Computed values

At the SevenNet-0 (machine-learned potential) level, Li₆AsSb(112̄0) surface (space group P6̄m2, No. 187) (film thickness 6.7 Å) shows a surface energy of 0.5 J/m2.